[MACE-MPA-0 (machine-learned potential)] 3R delafossite CuO2Y: volume = 15.9 Å³ per atom
[GGA-PBEsol] AsGa5Sb4 [Cm, #8], on the lattice of In5AsSb4 (remark: without LO-TO splitting): highest zone-center phonon frequency = 181 cm⁻¹
[GGA-PBEsol] ILaLiN [R3m, #160] (remark: without LO-TO splitting): highest zone-center phonon frequency = 598 cm⁻¹
[GGA-PBEsol] AgRhRu4 [P-6m2, #187]: volume = 13.9 Å³ per atom
[r²SCAN] GeSiSn2 [P3m1, #156], -0.75% biaxial strain in the (11-20) plane: volume = 27.7 Å³ per atom
[RS-DDH] CaO4W [I4_1/a, #88], +1% uniaxial strain along [001]: calculated band gap = 6.74 eV
[r²SCAN] Al2BGaN4 [I-42m, #121], -1% biaxial strain in the (001) plane: volume = 9.3 Å³ per atom
[PET-OMat-S (machine-learned potential)] Ag3Sc2 [I4/mmm, #139], at 5 GPa: lowest optical phonon at the zone centre (negative if imaginary) = 95.09 cm⁻¹